Q: What does HSE06+D3(BJ) give for AuOCl in P1̄, No. 2?
A: The calculated E_gap is 1.46 eV.

Q: What does HSE06 give for HfNiSi4 in R-3m (on the lattice of TiNiSi4)?
A: The calculated E_gap is 0.00 eV.

Task: estimate the PBEsol+D3(BJ) result for La3Zn2Ga in Cmmm.
Answer: calculated E_gap 0.00 eV

Q: What does GAM give for NbNi₂Al₃ in P4/mmm, No. 123?
A: The calculated E_gap is 0.00 eV.